Calculated properties

[RPBE on r2SCAN geometries] substitutional Sn on the Ni site in amorphous Ni₅₅W₄₅, unweighted average over sites (remark: not checked against measurements; a learned potential made the glass; some hops end in hardly any well; only 1 site gave a value; sites were chosen for an easy hop of the host's atom): energy barrier for hopping into an adjacent Ni vacancy = 1.31 eV
[PBEsol on r2SCAN geometries] Y on Ni's site in amorphous Ni50Ta50, mean over sites (remark: not checked against measurements; a learned potential made the glass; only 1 site gave a value; sites were chosen for an easy hop of the host's atom): energy barrier for hopping into an adjacent Ni vacancy = 0.19 eV